Calculated properties

compound; space group; method; remark; alloy formation enthalpy from the Fm-3m parent compounds MgRh2Si and MgRh2Al [meV per atom]
cubic Mg4Rh8AlSi3; Pm-3m; MS-B86bl; doubtful: it includes the strain energy of another functional's geometry; -27.29
tetragonal Mg2Rh4AlSi; P4/mmm; MACE-MPA-0 (machine-learned potential); -; -14.11